First-principles data

crystal & symmetry & theory & mean distance between the platinum site and the 4 closest atoms [Å] \\
\hline
PtSi3C3Sn & Pm & r2SCAN & 2.324 \\